Simulation summary

crystal, space group, method, result
Y6PtTe3S2, C2/m, r²SCAN+rVV10, imaginary part of the interband dielectric function at 0.5 eV 42; imaginary part of the interband dielectric function at 0.75 eV 29; imaginary part of the interband dielectric function at 1 eV 21; imaginary part of the interband dielectric function at 1.25 eV 13; imaginary part of the interband dielectric function at 1.5 eV 9.1; imaginary part of the interband dielectric function at 2 eV 6.6
half-Heusler HfCoBi, -, r²SCAN shifted to the HSE06 gap, direct absorption coefficient at 589 nm 12 per μm; ideal PCE at 0.5 μm absorber thickness (direct transitions only) 13.3 %
La-Ga-Al compound LaGa4Al2, Immm, DFT-r2SCAN, ρλ along the worst axis 107 ×10⁻¹⁶ Ω m²
BaSi(AsO4)2, C2/m, DFT-r2SCAN, ΔE_hull 42 meV per atom; E_coh per atom 5.08 eV atom⁻¹; D_calc 4.58 g/cm³
PbSCl, C2/m, r²SCAN+rVV10, calculated direct band gap 1.71 eV; calculated Eg^SOC 1.45 eV
titanium palladium carbide Ti3PdC, Imma, DFT-r2SCAN, average interband ε₂ between 800 and 2500 nm 31
KZrS2F, P21/m, DFT-r2SCAN, average volume per atom 23.3 Å³ per atom
Ir-Pt-Al compound IrPt2Al3, P4/mmm, DFT-r2SCAN, bare Drude plasma energy 6.07 eV; minimum unscreened plasma energy over polarizations 5.07 eV; first (lowest) plasmon energy 20.57 eV; localised surface plasmon Q factor (−ε1/ε2) for 633 nm light 0.42; solar energy absorption of an opaque layer 38 %; luminous transmittance of a 10 nm thick film 40 %
LiAgV2O4F4, P2/c, DFT-r2SCAN, mh* along c 12 m_0; hole effective mass along the b axis 21 m_0
magnesium manganese sulfide MgMn5S8, I-4m2, DFT-r2SCAN, saturation magnetic polarisation Js 0.21 T; spin polarization at the Fermi level 10 %
AlVSbO6, P4_2nm, r²SCAN+U shifted to the HSE06 gap, refractive index for 589 nm light polarised normal to the c axis 2.13; c-axis refractive index at 589 nm 2.25
V-Rh compound VRh5, Cmmm, DFT-r2SCAN, average QTAIM atomic volume of V 8.9 Å³; average QTAIM atomic volume of Rh 14.5 Å³
sodium lithium tantalum selenide Na2LiTaSe4, P-42m, r²SCAN+rVV10, mn* parallel to the (001) plane 2.6 m_0; c-axis electron effective mass 1.4 m_0
MgTi4, Immm, DFT-r2SCAN, average net Bader charge per Mg atom 1.32 e; average net Bader charge per Ti atom -0.33 e
Sr2Pt, P-62m, DFT-r2SCAN, position of the reflectivity dip 440 nm; reflectance at the dip 29 %
Mn-Pt-Ga compound MnPt9Ga2, P4/mmm, DFT-r2SCAN, minimum platinum–gallium bond distance d_min 2.76 Å; NN Pt–Pt separation 2.76 Å; minimum manganese–platinum bond distance d_min 2.77 Å
Hf-Zr-Zn compound Hf2ZrZn9, R-3m, DFT-r2SCAN, ΔHf -0.27 eV atom⁻¹
Ni5Ir, Cmmm, DFT-r2SCAN, NN Ni–Ni separation 2.46 Å; minimum nickel–iridium bond distance d_min 2.52 Å
Sn7Te10, R-3m, r²SCAN+rVV10, unscreened plasma frequency 2.82 eV; root-mean-square Fermi velocity 4.48 ×10⁵ m/s; ρ0λ product 30.9 ×10⁻¹⁶ Ω m²; minimum plasma frequency 2.18 eV; Drude plasma energy (maximum over directions) 3.09 eV; product of resistivity and electron mean free path along the most favourable axis 26.7 ×10⁻¹⁶ Ω m²
sodium copper plutonium chloride Na2CuPuCl8, P-1, r²SCAN+rVV10, m* of holes at 2° from the normal to (001) 3.3 m_0; hole effective mass at 2° from the b axis 9.9 m_0; hole mass 2° off the bc-plane normal 29 m_0
Li5Mn3O8, P1, r²SCAN+U, Weiss constant θ 44 K
RbNa3S2, C2/m, r²SCAN+rVV10, minimum sodium–sulfur bond distance d_min 2.69 Å; minimum rubidium–sulfur bond distance d_min 3.38 Å
HfTaB4, P6/mmm, DFT-r2SCAN, average QTAIM atomic volume of Hf 11.3 Å³; average QTAIM atomic volume of Ta 11.5 Å³; average QTAIM atomic volume of B 8.5 Å³
RbNI, P2_1/c, r²SCAN+rVV10, calculated direct band gap 3.72 eV; calculated Eg^SOC 3.43 eV